DFT results

InKCs<sub>2</sub>Cl<sub>6</sub> (Fm-3m, #225) was studied in r²SCAN+rVV10, where its net magnetic moment equals 0.00 μB/atom.

Within r2SCAN meta-GGA, caesium hexafluorohafnate (P-3m1, #164) is found to have a static dielectric constant of 7.3.

Within PBEsol with the coupling to phonons, SnRh<sub>2</sub>Li (Fm-3m, #225) is found to have a Sommerfeld coefficient γ of 3.19 mJ/(mol K²).

Rh<sub>3</sub>RuAs<sub>12</sub> (R-3, #148) was studied in r2SCAN meta-GGA (remark: metallic, and in good metals electrons carry most of the heat), where its Debye mean of the sound speeds equals 3.62 km/s, its highest sound speed in any direction equals 5.76 km/s, its lowest sound speed in any direction equals 3.21 km/s, its acoustic impedance of a polycrystal equals 40.3 MRayl and its least lattice thermal conductivity at 300 K by Cahill's model equals 0.85 W/(m K).